mBEEF predicts that hexagonal Y2CS (P63/mmc, #194) has an effective mass of electrons of 0.30 m₀.
r2SCAN meta-GGA predicts that tetragonal Lu3Si2N3O4 (I-4m2, #119) has an effective mass of electrons of 0.44 m₀.
DFT-LDA gives monoclinic ordered Sr0.5Ca0.5I0.25Br1.75 (Cm, #8) (remark: doubtful) an effective mass of electrons of 0.63 m₀.
DFT-LDA predicts that monoclinic NaAsS2 (Cc, #9) has an effective mass of electrons of 0.40 m₀.